CaAu4Cd2 in I4/mmm, r2SCAN structure by PBEsol + Boltzmann transport with a constant mean free path (remark: not checked against measurements) -> transverse ordinary magnetoresistance Δρ/ρ_0 (three-axis mean, B × mean free path = 100 T·nm) 3.8 %, transverse ordinary magnetoresistance Δρ/ρ_0 (three-axis mean, B × mean free path = 1000 T·nm) 66 %, longitudinal orbital MR (three-axis average, field × mean free path = 100 T nm) 2.4 %, longitudinal orbital MR (three-axis average, field × mean free path = 1000 T nm) 27 %
reaction Rh(CH2CHCH2)* + H* → Rh* + CH3CHCH2* on Si-terminated MnP-type RhSi(011) (axes b < a < c) by optB88-vdW//rev-vdW-DF2 (remark: this method puts whole depositions too far uphill) -> Δ_rE for separately adsorbed species 0.68 eV
Si dangling bond (backed by three N) with added H near the interface of SiO2 on Si3N4 (model 2), 2.3 angstroms inside the Si3N4 (amorphous) from interface 1 by r2SCAN (remark: one site in one model; a lower structure may be missing; not checked against measurements) -> energy gain on capture of a free H atom (positive if bound) without change of the charge state 0 4.06 eV, binding energy E_b referenced to an isolated H atom, positive for a bound state, for the Fermi level at the valence band maximum of amorphous Si3N4 3.39 eV, energy released on binding a free H atom, with the Fermi level at mid-gap of amorphous Si3N4 4.06 eV, binding energy of H relative to a free H atom (positive if bound), Fermi level at the CBM of amorphous Si3N4 2.63 eV
HfZrO4 in #7, defect pair of oxygen-site fluorine and hafnium-site gallium, polar orthorhombic phase, alternating Hf/Zr (001) layers, charge state 0, O site coordinated by 2 Hf (2.04–2.13 Å) and 1 Zr (2.17 Å) by r2SCAN (remark: such values missed their lab check) -> O 1s binding energy shift relative to defect-free bulk in the initial-state approximation (single atom 4.0 Å from the defect centre) 0.13 eV, O 1s binding energy shift relative to defect-free bulk in the initial-state approximation (single atom 4.9 Å from the defect centre) 0.17 eV, O 1s binding energy shift relative to defect-free bulk in the initial-state approximation (single atom 5.5 Å from the defect centre) -0.14 eV
quartz (SiO2) in #154, silicon-site cadmium, charge-state-specific ground-state geometry by HSE06 (remark: a doubtful state; depends on the cell's size; not checked against measurements) -> relaxation volume of the defect with charge 0 -9.3 Å³, slope of the defect formation energy versus biaxial strain in the (001) plane (tensile positive) for charge state 0 85 meV/%, minimum ∂E_form/∂ε over orientations, uniaxial tension along [100] with lateral relaxation, charge state 0 -78 meV/%, rate of change of the formation energy with uniaxial-stress tensile strain along [100], q = 0, highest value over orientations 197 meV/%
Ti(N(CH3)2)3Cp adsorbed on Si-terminated C49-TiSi2(021) (axes a < c < b) by detailed balance with unit sticking on optB88-vdW//rev-vdW-DF2 (remark: the same calculation in rev-vdW-DF2 missed its lab check on binding energies) -> log10 of the desorption rate constant in s⁻¹ at 200 °C 7.4, log10 of the desorption rate constant in s⁻¹ at 300 °C 9.7, log10 of the desorption rate constant in s⁻¹ at 400 °C 11.2
free pair of neutral iron and palladium atoms, state: lowest found, energy reference: free atoms by scalar-relativistic r2SCAN (remark: not checked against measurements) -> pair potential V(r) at r = 0.7 Å 552.9 eV, pair potential V(r) at r = 0.8 Å 316.3 eV, pair potential V(r) at r = 0.9 Å 188.4 eV, pair potential V(r) at r = 1 Å 115.0 eV, pair potential V(r) at r = 1.1 Å 71.09 eV, pair potential V(r) at r = 1.2 Å 44.10 eV
gas-phase reaction BEt3 + H2O → BEt2(OH) + C2H6 by transition-state theory on ωB97M-V//PBE0-D3(BJ) (remark: not checked against measurements; the barrier from the reactants' complex may be much higher) -> log10 of the reaction frequency per molecule (s⁻¹) in 100 Pa of co-reactant at 200 °C -7.8, log10 of the reaction frequency per molecule (s⁻¹) in 100 Pa of co-reactant at 300 °C -6.0, log10 of the reaction frequency per molecule (s⁻¹) in 100 Pa of co-reactant at 400 °C -4.7
amorphous oxide with a metal composition of In:Ga:Zn = 3:1:2, O atom (bonded to 1 In and 3 Zn; 2.80 Å from the defect) at an O vacancy (charge +2; the missing O was bonded to 1 In, 1 Ga and 2 Zn; nearest metals Ga at 1.9 Å, In at 2.4 Å, Zn at 2.4 Å, Zn at 2.9 Å and Zn at 3.0 Å) by r2SCAN (remark: not checked against measurements; a learned potential made the glass; includes a lasting rearrangement of the glass; without the cell's charged background, about 0.2 eV higher per unit of positive charge; with the core hole its sign may differ) -> O 1s BE shift (initial state only) vs. mean O BE of the defect-free film 0.00 eV, initial-state ΔBE(O 1s) vs. the same atom without the defect -0.31 eV
amorphous oxide with a metal composition of In:Ga:Zn = 4:2:3, O atom (bonded to 3 In and 1 Zn; 3.67 Å from the defect) at an O vacancy (charge +2; the missing O was bonded to 1 In, 1 Ga and 1 Zn; nearest metals Zn at 2.0 Å, Ga at 2.5 Å, In at 2.5 Å, Zn at 3.2 Å and Ga at 3.6 Å) by r2SCAN (remark: such values missed their lab check; a learned potential made the glass) -> nuclear quadrupole coupling constant C_Q of ¹⁷O 1.24 MHz, electric field gradient asymmetry parameter 0.82
amorphous Ga-Zn-O with Ga:Zn = 5:1, O atom (neighbours Ga at 1.93 Å (which has 4 O), Ga at 1.94 Å (4 O), Ga at 2.13 Å (4 O), Ga at 2.16 Å (4 O); 1.75 Å from the defect) at an O vacancy (charge +1; the missing O was bonded to 2 Ga and 2 Zn; nearest metals Ga at 2.0 Å, Ga at 2.1 Å, Zn at 2.5 Å, Zn at 2.7 Å and Ga at 3.1 Å) by LAK on r2SCAN geometries (remark: a learned potential made the glass; this form is never the stable one in HSE06) -> s-projected atomic spin population (PAW sphere) 0.024 electrons, p-projected spin density integrated over the atomic PAW sphere 0.055 electrons
atomic I adsorbate on Si-terminated t-MoSi2(112) with 16.9 preadsorbed Si/nm², 1.24 nm² surface supercell by r2SCAN+rVV10//rev-vdW-DF2 (remark: the same calculation in rev-vdW-DF2 missed its lab check on clean surfaces; the surface itself rearranges; the layer rearranges into a lower form than its reference; the layer has a lower arrangement that the search missed) -> adsorption energy (negative values indicate binding) -2.90 eV, change in adsorption energy relative to the clean surface (positive = weaker binding) -0.10 eV
the gas-phase dissociative electron attachment e⁻ + Te(OH) → Te⁻ + OH by r2SCAN-D4//ωB97X-D3(BJ) (remark: not checked against measurements) -> thermochemical threshold E_th(0 K) 0.67 eV
chlorinated m-HfO2(-111) with 9.2 Cl/nm², reaction HfI3* + Cl* → Hf vacancy + HfClI3(g) at a top Hf atom (originally bonded to 4 O and 3 Cl), surface unit cell of 1.31 nm² by rev-vdW-DF2//r2SCAN+rVV10 (remark: not checked against measurements; includes the strain of a crowded layer; may include a rearrangement of the surface) -> E_des(etch product) 1.21 eV
wurtzite AlN in P63mc, Ti on Al's site, charge +1, no free-carrier scattering, 1e20 defects/cm³, averaged over directions by r2SCAN + T-matrix and Boltzmann transport (remark: this method missed its lab check on dopants that give free carriers; the defect's scattering is probably a little low) -> loss of lattice thermal conductivity (LTC) at 300 K 34 %, excess thermal resistivity at 300 K 1.5 m K/kW
CH2C(C)CH adsorbed on Mo(111) by r2SCAN+rVV10//rev-vdW-DF2 (remark: the same calculation in rev-vdW-DF2 missed its lab check) -> formation energy referenced to gas-phase CH4 and H2 3.37 eV